Computed values

| Compound | Case | Theory | Remark | C_Q (e²qQ/h) of ⁷¹Ga [MHz] |
|---|---|---|---|---|
| InGaZnO4 with an amorphous structure | Ga atom (bonded to 5 O; 3.99 Å from the defect) at interstitial H (charge -1; as H on metal; nearest metals Zn at 1.7 Å, In at 1.9 Å, Zn at 2.4 Å, In at 3.1 Å and Ga at 3.5 Å) | HSE06 on r2SCAN geometries | such values missed their lab check; a learned potential made the glass; usually not the lowest form at this charge | -28.0 |